Calculated properties

binary-encounter-Bethe (BEB) theory on Hartree-Fock orbitals with an ωB97M-V threshold gives gaseous GaMe3(thf) (name: trimethyl(tetrahydrofuran)gallium) (remark: not checked against measurements) an electron energy E$_{max}$ at peak ionization cross section of 76 eV.
binary-encounter-Bethe (BEB) theory on Hartree-Fock orbitals with an ωB97M-V threshold predicts that gaseous GaH2(hmds) (name: (bis(trimethylsilyl)amido)dihydridogallium) (remark: not checked against measurements) has an electron energy E$_{max}$ at peak ionization cross section of 72 eV.
binary-encounter-Bethe (BEB) theory on G0W0 levels//ωB97X-D3(BJ) predicts that gaseous InH(OH)2 (name: hydridodihydroxoindium) (remark: not checked against measurements) has an electron energy E$_{max}$ at peak ionization cross section of 91 eV.
binary-encounter-Bethe (BEB) theory on G0W0 levels//ωB97X-D3(BJ) predicts that gaseous Al(SH) (name: (sulfanyl)aluminium) (remark: not checked against measurements) has an electron energy E$_{max}$ at peak ionization cross section of 51 eV.